## RbK2Yb3S6 (C2/m)
SevenNet-l3i5 (machine-learned potential) results
remark: without LO-TO splitting
highest-frequency Γ mode without LO–TO splitting: 196 1/cm

## MnCr₂Co₃ (C2/m)
DFT (PBEsol) results
remark: without LO-TO splitting
highest-frequency Γ mode without LO–TO splitting: 301 1/cm

## C₂₀H₈S₂ (P2₁/c), pressure: 3 GPa
PET-OMAD-S+D3(BJ) (machine-learned potential) results
remark: doubtful: it relaxed to a cell whose proportions differ from the given one's by over 8%; without LO-TO splitting
highest-frequency Γ mode without LO–TO splitting: 3128 1/cm

## Nb₃Cr₂Mo₄ (P3̄m1)
MACE-MPA-0 (machine-learned potential) results
remark: without LO-TO splitting
highest-frequency Γ mode without LO–TO splitting: 260 1/cm

## V₂Co₄PtGeSi₄ (I4mm)
MACE-MPA-0 (machine-learned potential) results
remark: without LO-TO splitting
highest-frequency Γ mode without LO–TO splitting: 409 1/cm

## Rh6PdPt (Cmmm)
MACE-MPA-0 (machine-learned potential) results
remark: without LO-TO splitting
highest-frequency Γ mode without LO–TO splitting: 225 1/cm

## Ti₈Cr (I4/mmm)
PET-OMat-S (machine-learned potential) results
remark: without LO-TO splitting
highest-frequency Γ mode without LO–TO splitting: 240 1/cm

## Au₂CuSn (Fm3̄m)
DFT (PBEsol) results
remark: without LO-TO splitting
highest-frequency Γ mode without LO–TO splitting: 129 1/cm